- N on S's site in free-standing monolayer WS2 (2H) under 4% biaxial tension: DFT-HSE06 favoured charge state q for EF in the middle of the gap 0.00 e, q_max (stable charge states) 0.00 e, lowest thermodynamically stable charge state -1 e
- Al adatom defect in free-standing monolayer MoS2 (2H phase): r2SCAN+rVV10 favoured charge state q for EF in the middle of the gap 1 e